DFT results

With MACE-MPA-0 (machine-learned potential), we obtain for Fe8Co4SiGe3 (P-43m) an enthalpy of formation of -0.18 eV/atom.

Calculations on the magnesium lanthanum nickel arsenide MgLaNi2As2 (P-3m1) with r²SCAN+rVV10 yield an enthalpy of formation of -0.86 eV/atom.

With GGA-PBEsol, we obtain for the strontium magnesium phosphide Sr2MgP2 (Cmc2_1) an enthalpy of formation of -1.05 eV/atom.

With PET-MAD-S 1.6 (machine-learned potential), we obtain for RhLaAsF (P4/nmm) an enthalpy of formation of -2.24 eV/atom.